Simulation summary

At the LDA level, a bilayer of boron phosphide on WSSe (S-W-Se from the bottom) in AbA Ba stacking (sites lettered from the bottom, anions in capitals, strained to a common lattice) (remark: not checked against measurements) shows an interlayer spacing between the facing atomic planes of 3.477 Å, an electrostatic potential step (vacuum above minus below) of 757.5 mV, an interlayer shear mode of rigid layers of 12.8 cm-1 and an interlayer breathing mode of rigid layers of 49.3 cm-1. At the RPBE//r2SCAN+rVV10 level, the etch step *GaF + *NH + HCl(g) → *GaF-Cl + *NH-H (HCl splitting its H-Cl bond over GaF and NH) on GaN(10-10), with one F on each top Ga and one H on each top N (0.99 nm² cell) (remark: not checked against measurements) shows an adsorption energy before reaction (negative if bound) of -0.03 eV and a reaction energy (from the separated reactants to the product) of 1.68 eV. According to r2SCAN on r2SCAN+rVV10 geometries, an N atom (bonded to 2 H and C) of intact adsorbed aniline on clean Si(111)-(2×2) adatom–rest-atom surface (adsorbed at a surface density of 0.65 × 10¹⁴ per cm²) (remark: the real surface's full reconstruction is left out) has a Bader charge of N (ground state) of -1.28 e, a Bader charge of N (with the core hole, counting its charge) of -1.27 e and an adsorbate's gain of Bader electrons with the core hole (which overstates the charge transfer) of 0.27. At the HSE06 level, Ga on Si's site next to Ga on Si's site in α-quartz SiO2 (P3221) (charge -1, spin 1/2, about C1 symmetry, nucleus: Ga with 4 O at 1.78 to 1.90 Å, part of the defect, 1.9 Å from the atom with the most spin) (remark: the isotropic part lacks core polarization) shows an isotropic ⁶⁹Ga hyperfine coupling a of -79.9 MHz and an axial ⁶⁹Ga hyperfine coupling b (A∥ = a + 2b) of 1.66 MHz. At the rev-vdW-DF2 level, the band of the Si-H stretch of SiH2 bonded to two O (the higher in wavenumber of 2 such; one mode per cell) at the reacting site after the step O-H* + O-SiH3* → (O)2SiH2* + H2 (earlier: SiH3(NiPr2) binds at O-H and loses NiPr2 as HNiPr2) on amorphous InGaZnO<sub>4</sub> with 6.9 OH/nm² (supercell cross-section 1.2 nm²) (remark: one small patch, and a learned potential made the glass; the product may have lower forms) shows a mean length of the stretching bonds of 1.493 Å. At the r2SCAN level, a Zn atom (bonded to 4 O; 2.88 Å from the defect) at an O vacancy holding one H (charge -1; as H on metal; the missing O was bonded to 3 In and 1 Zn; nearest metals In at 1.6 Å, In at 2.0 Å, Zn at 2.1 Å, In at 2.7 Å and In at 3.4 Å) in amorphous InGaZnO_x (In/Ga/Zn molar ratio 5/1/3) (remark: not checked against measurements; a learned potential made the glass; it may ionize in a larger cell; metals trap two of the electrons, and in HSE06 such forms are almost never as stable as charge +1; without the cell's charged background, about 0.2 eV higher per unit of positive charge; with the core hole its sign may differ) shows an initial-state Zn 1s binding-energy shift (relative to its element's mean in the defect-free film) of -0.17 eV and an initial-state Zn 1s binding-energy shift (relative to the same atom without the defect) of -0.03 eV. At the r2SCAN+rVV10 level, the band of the Ti-O stretch of O bonded to Mo and Ti (mixed with the Mo-O stretch of O bonded to Mo and Ti; the higher in wavenumber of 2 such; one mode per cell) at the reacting site after the step MoO2Cl2 → MoO2Cl* + Cl* on bare TiN(100) (1.2 nm² cell) (remark: not checked against measurements; the product may have lower forms) shows an infrared intensity (per cell, field normal to the surface) of 7.4 km/mol. According to r2SCAN, GaAlAs2 (P-4m2) with Mg on 6.25% of the Al sites (6.8×10²⁰ cm⁻³) (ordered alloy, periodic array of neutral dopants, at the undoped r2SCAN lattice, no spin-orbit coupling) (remark: not checked against measurements) has an energy of the conduction valley at Γ relative to the band edge (undoped host) of 0.074 eV, a change on doping in the energy of the conduction valley at Γ relative to the band edge of -0.004 eV, an energy of the conduction valley at 0.94 of the way from Γ to M relative to the band edge (undoped host) of 0.304 eV and a change on doping in the energy of the conduction valley at 0.94 of the way from Γ to M relative to the band edge of 0.016 eV. At the HSE06 on r2SCAN geometries level, a Ga atom (bonded to 4 O; 3.74 Å from the defect) at interstitial H (charge -1; as H on metal; nearest metals Ga at 1.7 Å, Zn at 1.8 Å, Ga at 2.2 Å, Zn at 3.0 Å and Ga at 3.1 Å) in a-GaZnO (Ga:Zn = 2:1) (remark: such values missed their lab check; a learned potential made the glass; usually not the lowest form at this charge) shows a quadrupole coupling C_Q of ⁷¹Ga of 13.5 MHz. At the PBEsol level, Au at the Σ19 (116)[1-10] symmetric tilt grain boundary in bcc Mo (A = 0.61 nm² per solute) (remark: only its sign in r2SCAN was checked against measurements) shows a Rice-Wang change in the work of separation per solute atom (negative if embrittling) (solute at its most stable site on either fracture surface) of -1.25 eV. According to LAK on r2SCAN geometries, an O atom (bonded to 2 In and 1 Ga; 3.39 Å from the defect) at interstitial H (charge +1; as a hydroxyl; nearest metals In at 2.7 Å, In at 2.7 Å, In at 2.8 Å, Ga at 3.1 Å and In at 3.5 Å) in a-InGaO (In:Ga = 3:1) (remark: such values missed their lab check; a learned potential made the glass) has a quadrupole coupling C_Q of ¹⁷O of 5.05 MHz. At the PW6B95-D3(BJ)//ωB97X-D3(BJ) level, Ir(hfac)(CO)<sub>2</sub> + SiH<sub>2</sub>Cl<sub>2</sub> → Ir(SiH<sub>2</sub>Cl)(hfac)Cl(CO)<sub>2</sub> (gas phase, oxidative addition) (hfac: hexafluoroacetylacetonate) (remark: the same calculation in ωB97M-V missed its lab check on transition metals' reaction enthalpies) shows a reaction enthalpy at 298 K of 6.8 kJ/mol.